| compound | case | method | remark | adsorption energy, negative when adsorption is favourable [eV] |
|---|---|---|---|---|
| PH3 at the OH-terminated 4H-SiC(0001) surface, one OH per topmost Si | molecular adsorption, coverage 1.02 nm⁻² | ωB97M-V//r2SCAN+rVV10 | not checked against measurements; an idealized termination | -0.22 |